- Ni2AuIn in I-4m2, (100) surface, 5.7 Å film: HSE06 (remark: doubtful) average DOS within approximately ±0.2 eV of the Fermi level 0.407 states/eV per atom
- Sc2Zn2Sn, (100) film, about 10 Å thick (on the ordered crystal's own axes), with Lu for the outermost Sc: v2-sregTM average DOS within approximately ±0.2 eV of the Fermi level 0.622 states/eV per atom
- ZrTiI4 in Cm, two-dimensional crystal, 2 layers: HSE06+D3 cleavage energy E_cl 0.20 J/m^2
- VCo3(0001) surface in R-3m, 13.9 Å film: PET-OMat-S (machine-learned potential) E_surf 2.48 J/m^2
- HfRhNiSn(110) surface in F-43m, 6.7 Å film: OFR2 (remark: doubtful: it includes the strain energy of another functional's geometry) E_surf 1.51 J/m^2
- Ca2MgRh4As3 in P-4m2, substitutional P on the As site (4-fold site), 1 in 12: PBEsol (remark: doubtful: the cell isn't fully relaxed) average DOS within approximately ±0.4 eV of the Fermi level 0.430 states/eV per atom
- SrRuSn3(100) surface in I4mm, 9.6 Å film: r²SCAN E_surf 0.77 J/m^2
- CaTi2WO8 in C2/m: PET-OMAD-S (machine-learned potential) (remark: doubtful: it relaxed to a cell whose proportions differ from the given one's by over 8%) bulk modulus B_0 101 GPa
- La3Pt3Ge in P-1: HSE06 average DOS within approximately ±0.4 eV of the Fermi level 0.606 states/eV per atom
- ScAuAgGa(110) surface in F-43m, 4.6 Å film: HSE06 (remark: doubtful: it includes the strain energy of another functional's geometry) E_surf 1.01 J/m^2
- PbRu2ZrO6 in R3, neutral Zr vacancy, 40-atom cell, from the pure elements: MS-PBEl (remark: doubtful: it includes the strain energy of another functional's geometry) formation energy E_f 6.30 eV
- Sr5Mg4Zn(101) surface in P4/mmm, 11.9 Å film: PBEsol calculated VBM–CBM gap 0.00 eV